Formula  Space group  Case  Functional  Remark  Result
tetragonal intermetallic TaPd<sub>2</sub>Cu  #123  -  HSE06  -  density of electronic states g(E) within roughly 0.2 eV on either side of the Fermi level 0.419 states/eV per atom; average Fermi velocity 6.263 10⁵ m/s
triclinic In<sub>2</sub>Al<sub>4</sub>AsSb<sub>5</sub>  #1  magnesium replacing indium (Mg<sub>In</sub>) (next to 1 As and 3 Sb), 1/4 substitution  HSE06  doubtful: it includes the strain energy of another functional's geometry  substitutional energy 0.21 eV
Rh3Cu  C2/m  -  r2SCAN  -  lattice parameter a 5.301 Å; b 5.301 Å; c-axis length 8.015 Å
tetragonal intermetallic Sc<sub>4</sub>HfNi<sub>5</sub>  #123  -  HSE06  -  theoretical VBM–CBM gap 0.00 eV
cubic intermetallic WMo<sub>2</sub>Cr  #216  antimony replacing chromium (Sb<sub>Cr</sub>), 1/8 substitution  mBJ  doubtful  total spin moment per cell 0.000 Bohr magnetons; maximum spin magnetic moment on a single atom 0.001 Bohr magnetons
rhombohedral InGa<sub>3</sub>N<sub>2</sub>As<sub>2</sub>  #160  oxygen replacing nitrogen (O<sub>N</sub>) (next to 4 Ga), dopant: O, 25%  PBEsol  -  theoretical E<sub>LUMO</sub> − E<sub>HOMO</sub> 0.000 eV
gamma-MnO2  C2/m  (001) surface, 19.6 Å film  MS0  not the ground state; doubtful: it includes the strain energy of another functional's geometry  γ<sub>surf</sub> 0.94 J m-2
WMoRh2Co4  Amm2  neutral Co-on-W antisite, 32-atom cell  r²SCAN+rVV10  -  density of electronic states g(E) within roughly 0.4 eV on either side of the Fermi level 0.717 states/eV per atom; spin polarization ratio near the Fermi energy -16.71 %; total spin moment per cell 19.61 Bohr magnetons; maximum spin magnetic moment on a single atom 2.187 Bohr magnetons
tetragonal yttrium manganese vanadium silicide YMnVSi<sub>2</sub>  #119  (100) surface, 7.6 Å thick film  PBEsol  doubtful  average nearest-neighbor distance 2.485 Å; film thickness (nucleus to nucleus) 6.045 Å; minimum interatomic distance 2.329 Å
tetragonal intermetallic La<sub>2</sub>Pd<sub>3</sub>CuAl<sub>4</sub>  #115  lithium replacing palladium (Li<sub>Pd</sub>) (4-fold site), 1/12 substitution  AM05  -  density of electronic states g(E) within roughly 0.4 eV on either side of the Fermi level 0.731 states/eV per atom
intermetallic SrZrPt<sub>2</sub>  -  (110)-oriented film, approximately 10 Å thick, indexed in the unit cell of the ordered structure  HSE06  -  density of electronic states g(E) within roughly 0.2 eV on either side of the Fermi level 0.474 states/eV per atom
theta-aluminium oxide  -  lead replacing aluminum (Pb<sub>Al</sub>) (6-fold site), 1/12 substitution  r2SCAN  -  lattice parameter a 12.01 Å; b 2.989 Å; c-axis length 5.710 Å; average distance from the impurity site to the 6 nearest atoms 2.279 Å; ΔV/V (per-atom volumes) 6.315 %
trigonal calcium nickel zinc antimonide Ca<sub>3</sub>Ni<sub>2</sub>Zn<sub>2</sub>Sb<sub>4</sub>  #164  neutral antisite zinc on the calcium sublattice (Zn<sub>Ca</sub>) (9-fold site), 33-atom supercell, elemental reference states  PET-OMat-S (machine-learned potential)  -  defect formation energy 2.36 eV
β-Y2Si2O7  C2/m  B substituting for Si, 1 in 6  DD-r²SCANH  -  theoretical E<sub>LUMO</sub> − E<sub>HOMO</sub> 4.655 eV; total spin moment per cell 1 Bohr magnetons; maximum spin magnetic moment on a single atom 0.721 Bohr magnetons
Ba2Mg6Ge3  P31m  Ga substituting for Ge, 1 in 9  SevenNet-0 (machine-learned potential)  -  substitutional energy 0.53 eV
Mg4IrCu  P4/mmm  neutral Mg-on-Cu antisite, 24-atom cell, from the pure elements  MACE-MPA-0 (machine-learned potential)  -  defect formation energy 0.71 eV
rhombohedral potassium thallium chloride KTlCl<sub>2</sub>  #160  (11-20) surface, 10.8 Å thick film  PBEsol  -  ionization energy 5.53 eV
monoclinic cesium palladium bromide CsPdBr<sub>3</sub>  #12  (010) surface, 10.7 Å thick film  HSE12+SOC  -  E<sub>vac</sub> − E<sub>CBM</sub> 4.11 eV
YSnSe2O  P4/nmm  -  HISS  -  density of electronic states g(E) within roughly 0.4 eV on either side of the Fermi level 0.109 states/eV per atom
rhombohedral zirconium titanium niobium nitride ZrTi<sub>3</sub>NbN<sub>5</sub>  #160  neutral antisite zirconium on the titanium sublattice (Zr<sub>Ti</sub>) (site 1 of 3), supercell size: 40 atoms  r2SCAN  -  mean radial shift ⟨Δr⟩ of the defect's first neighbours (negative if inward) 0.065 Å; maximum atomic displacement in the host lattice 0.141 Å
HfScMn4Al8  P4/mmm  -  PBEsol  -  bulk modulus B 121 GPa
Fr2RbGaF6  Fm-3m  Al substituting for Ga, 1 in 4  PET-MAD-S 1.6 (machine-learned potential)  -  substitutional energy -3.58 eV
monoclinic copper mercury oxide CuHgO<sub>2</sub>  #12  (010) surface, 7.5 Å thick film  HSE12  -  net magnetic moment μ 0.05 μB/atom
Ni6In2N  Fm-3m  -  r2SCAN  -  density of electronic states g(E) within roughly 0.4 eV on either side of the Fermi level 0.583 states/eV per atom